{"formula": "WAs2", "sg": "C2/m", "case": "-2.4% biaxial strain in the (010) plane, other dimensions held", "xc": "PBE", "remark": "doubtful", "strain-induced change in total energy [meV per atom]": 26.01}
{"formula": "zinc-blende AlP", "sg": "F-43m", "case": "-1.2% biaxial strain in the (110) plane", "experimental value": "unstrained AlP (F-43m): band gap = 2.45 eV (300 K, indirect)", "xc": "PBE+D3(BJ)", "calculated energy band gap [eV]": 1.40}
{"formula": "Nb2VN3", "sg": "Cm", "case": "+1% uniaxial strain along [001]", "xc": "PBE", "unit cell dimension a [Å]": 7.523, "cell length b [Å]": 2.899, "c lattice constant [Å]": 5.801, "mass density [g cm⁻³]": 7.502, "average nearest-neighbor distance ⟨dNN⟩ [Å]": 2.161, "distance from vanadium to the closest atom in its first coordination shell [Å]": 2.151}
{"formula": "SbInSe2Te", "sg": "R3m", "xc": "r2SCAN+D3(BJ)-ATM", "remark": "doubtful: the gap is so narrow that the bands may be inverted", "directionally averaged hole effective mass (harmonic mean) [m_0]": 0.277}